We ran DFT (PBEsol) on Co3NiSi8 in Pm-3m (+3% biaxial strain in the (110) plane) and found that its electron-phonon coupling strength λ is 0.353 and its average distance an electron travels between collisions at room temperature is 11.50 nm.